Calculated properties

| crystal | symmetry | case | method | remark | result |
|---|---|---|---|---|---|
| Ti3WAl2 | P4/mmm | - | HISS | - | density of states within about 0.2 eV of the Fermi level 0.325 states/eV per atom |
| Hf2Ti2As | P-3m1 | - | DFT (PBEsol) | doubtful: the average over energy may be far from the value at the Fermi level itself, and can even change the other way | density of states within about 0.2 eV of the Fermi level 0.884 states/eV per atom |
| Nb2WTiSi4 | Pmm2 | - | DFT (PBEsol) | - | density of states within about 0.2 eV of the Fermi level 0.495 states/eV per atom; shear modulus (Hill average) 53.76 GPa; Young's modulus (Hill average) 146.6 GPa; Poisson's ratio (Hill average) 0.364; longitudinal speed of sound in a polycrystal 5.870 km/s; transverse speed of sound in a polycrystal 2.717 km/s |
| tetragonal YMgPd6 | P4/mmm | on the lattice of CaMgPd6 | SCAN | - | density of states within about 0.2 eV of the Fermi level 0.870 states/eV per atom |
| rhombohedral Mo2AlC | R-3m | - | WC | - | density of states within about 0.2 eV of the Fermi level 1.083 states/eV per atom; mean Fermi velocity 2.955 10⁵ m/s |
| orthorhombic Ta4C3Si | Pmm2 | on the lattice of Mo4C3Si | optB88-vdW | - | density of states within about 0.2 eV of the Fermi level 0.646 states/eV per atom |
| rhombohedral Ba2Pt3 | R-3m | - | r2SCAN+SOC | - | density of states within about 0.2 eV of the Fermi level 0.355 states/eV per atom |
| tetragonal RhPt3 | I4/mmm | - | HSE06 hybrid DFT | - | density of states within about 0.2 eV of the Fermi level 1.292 states/eV per atom; mean Fermi velocity 4.000 10⁵ m/s |
| Ru2Ga2Ge | P-3m1 | - | DFT (PBEsol) | - | density of states within about 0.2 eV of the Fermi level 0.509 states/eV per atom; shear modulus (Hill average) 56.46 GPa; Young's modulus (Hill average) 152.7 GPa; elastic constant C11 263.8 GPa; elastic constant C12 136.7 GPa; elastic constant C13 109.9 GPa |
| orthorhombic TiPtZn | Cmcm | on the lattice of HfPtZn | r2SCAN+D3(BJ)+SOC | - | density of states within about 0.2 eV of the Fermi level 0.570 states/eV per atom |
| orthorhombic W3NbC2N2 | Pmm2 | on the lattice of Ta3NbC2N2 | rVV10 | - | density of states within about 0.2 eV of the Fermi level 0.316 states/eV per atom |
| NbZrCN | R3m | - | r2SCAN+rVV10 | - | density of states within about 0.2 eV of the Fermi level 0.329 states/eV per atom; mean Fermi velocity 6.692 10⁵ m/s |
| hexagonal WNbS4 | P-6m2 | - | DFT-LDA | - | density of states within about 0.2 eV of the Fermi level 0.449 states/eV per atom |
| cubic TaVMoIr | F-43m | - | SCAN | - | density of states within about 0.2 eV of the Fermi level 0.810 states/eV per atom; mean Fermi velocity 3.363 10⁵ m/s |
| ScV5 | Cmmm | on the lattice of ScMo5 | vdW-DF | - | density of states within about 0.2 eV of the Fermi level 1.730 states/eV per atom |
| HfNb2Mo3 | Cmmm | on the lattice of TaNb2Mo3 | WC | - | density of states within about 0.2 eV of the Fermi level 0.887 states/eV per atom |
| 3R-tantalum(IV) sulfide | - | +2% biaxial strain in the (0001) plane | MS-PBEl | - | density of states within about 0.2 eV of the Fermi level 0.804 states/eV per atom; mean Fermi velocity 2.505 10⁵ m/s |
| cubic Nb3CrC4 | Pm-3m | -2% biaxial strain in the (001) plane | LDA (VWN) | - | density of states within about 0.2 eV of the Fermi level 0.454 states/eV per atom; spin polarisation near the Fermi level 17.29 %; largest spin moment on one atom 1.706 μB |
| cubic Rh7Ga | Fm-3m | +2.4% uniaxial strain along [001] | r2SCAN+rVV10+SOC | - | density of states within about 0.2 eV of the Fermi level 1.010 states/eV per atom; energy relative to the unstrained cell 6.631 meV/atom; uniaxial stress, positive in tension 6.288 GPa |
| monoclinic InGe2 | C2/m | - | DFT (PBEsol) | - | density of states within about 0.2 eV of the Fermi level 0.461 states/eV per atom; mean Fermi velocity 11.47 10⁵ m/s |
| hexagonal TiCuIn | P63/mmc | - | r2SCAN meta-GGA | - | density of states within about 0.2 eV of the Fermi level 0.872 states/eV per atom |
| orthorhombic TiAlSi | Cmcm | - | HSE06 hybrid DFT | - | density of states within about 0.2 eV of the Fermi level 0.284 states/eV per atom |
| Ti6Al2N | Fm-3m | - | DFT (PBEsol) | - | density of states within about 0.2 eV of the Fermi level 1.344 states/eV per atom; shear modulus (Hill average) 34.26 GPa; Young's modulus (Hill average) 95.23 GPa; elastic constant C11 151.4 GPa; elastic constant C12 140.6 GPa; elastic constant C44 90.07 GPa |
| NaLiHgF6 | P312 | - | M11-L | - | density of states within about 0.2 eV of the Fermi level 1.115 states/eV per atom |